| formula | space group | case | functional | result |
|---|---|---|---|---|
| BaGa₄ | I4/mmm | calcium at the barium position (CaBa), sublattice concentration 1/5 | r²SCAN | substitution energy 0.56 eV |
| Sb3Se2 | R-3m | - | r2SCAN+D3(BJ) | mean density of states in a window of roughly ±0.4 eV centred on EF 0.471 states/eV per atom |